DFT results

La$_{2}$Y$_{4}$Li$_{5}$Ag (space group I4/mmm)
functional: SevenNet-l3i5 (machine-learned potential)
enthalpy of formation: 0.08 eV/atom

MoCo3Si5 (space group I-4m2)
functional: r²SCAN+rVV10
enthalpy of formation: -0.36 eV/atom

BaGaCuS$_{3}$ (space group Cmcm)
functional: PET-MAD-S 1.6 (machine-learned potential)
enthalpy of formation: -1.17 eV/atom

CsNa4LiBi2 (space group P3m1)
functional: MACE-MPA-0 (machine-learned potential)
enthalpy of formation: -0.36 eV/atom

Cd$_{2}$SSe (space group P4/mmm)
functional: PBEsol
enthalpy of formation: -0.50 eV/atom

ZrS2 (space group R-3m)
functional: RPA@r²SCAN
enthalpy of formation: -1.82 eV/atom
measured: ZrS2 (α, P-3m1): formation enthalpy = -577.39 kJ/mol (298 K)

AgCoI$_{4}$ (space group C2)
functional: PET-OMat-S (machine-learned potential)
enthalpy of formation: -0.25 eV/atom

HfW$_{2}$S$_{8}$ (space group P$\bar{3}$m1)
functional: rev-vdW-DF2
enthalpy of formation: -0.60 eV/atom

Hf2Ni12Si7 (space group P-3)
functional: MACE-MPA-0 (machine-learned potential)
enthalpy of formation: -0.65 eV/atom

W4Cr3ReSn4 (space group Amm2, #38)
functional: r2SCAN
enthalpy of formation: 0.18 eV/atom

NbNi$_{3}$Te$_{4}$ (space group P$\bar{4}$3m)
functional: r2SCAN
enthalpy of formation: -0.27 eV/atom

GeSbGaTe4, sheet
functional: r²SCAN+rVV10
enthalpy of formation: -0.08 eV/atom

CuZrF$_{6}$ (space group P$\bar{3}$)
functional: OFR2
remark: doubtful: it includes the strain energy of another functional's geometry
enthalpy of formation: -2.78 eV/atom

Cr$_{2}$TaNbC$_{4}$ (space group Imma), Imma order with 46% unlike pairs
functional: r2SCAN
enthalpy of formation: -0.32 eV/atom

Na2InH5 (space group P4/mmm)
functional: AM05
enthalpy of formation: 0.13 eV/atom

SnReS$_{3}$Se (space group C2/m)
functional: LDA
remark: doubtful: it includes the strain energy of another functional's geometry
enthalpy of formation: -0.33 eV/atom

Pb3SnSe4 (space group I-42m)
functional: PBEsol
enthalpy of formation: -0.29 eV/atom

SnPb$_{2}$STe$_{2}$ (space group C2/c)
functional: r2SCAN
enthalpy of formation: -0.44 eV/atom

LaAu$_{2}$SbAs (space group P4/nmm)
functional: r2SCAN
enthalpy of formation: -0.64 eV/atom

Na$_{2}$O (space group P6$_{3}$/mmc)
functional: PBEsol
enthalpy of formation: -1.06 eV/atom
measured: Na2O (Fm-3m): formation enthalpy = -414.22 kJ/mol (298.15 K)

AgAlSTe (space group I2$_{1}$2$_{1}$2$_{1}$)
functional: vdW-DF3-opt2
remark: doubtful: it includes the strain energy of another functional's geometry
enthalpy of formation: -0.55 eV/atom

Ru7Rh (space group P-6m2)
functional: MACE-MPA-0 (machine-learned potential)
enthalpy of formation: 0.00 eV/atom

NaLiScSbS$_{4}$ (space group P2/m)
functional: LDA
remark: doubtful: it includes the strain energy of another functional's geometry
enthalpy of formation: -1.33 eV/atom

InGa$_{4}$AlAs$_{6}$ (space group Pmm2)
functional: LDA
remark: doubtful: it includes the strain energy of another functional's geometry
enthalpy of formation: -0.31 eV/atom